Ba3Li in Fm-3m | PET-OMAD-S (machine-learned potential) (remark: doubtful: the cell and its end members may not have kept one structure) | mixing enthalpy (reference states: Ba and Li, both in space group Im-3m) 101.9 meV per atom